RuSi<sub>2</sub> (Cmce); the study of doping limits (r2SCAN, against HSE06's band edges); n-type doping limit below the conduction band minimum: 0.13 eV; p-type doping limit above the VBM: -0.69 eV
La9Al3N2 (P4/mmm), (001) surface; the study of a molecule's splitting in DFT (r2SCAN, on a path from the gas that only a learned potential relaxed) (remark: on the La side of (001)); energy barrier for dissociating gaseous H<sub>2</sub> on the surface (r²SCAN): 0 eV
ZnIn<sub>2</sub>SnO<sub>6</sub> (Ibca); HSE06; average volume per atom: 12.3 Å^3/atom
Zn<sub>5</sub>SeS<sub>4</sub> (I-4m2); QSGW; theoretical bandgap: 3.97 eV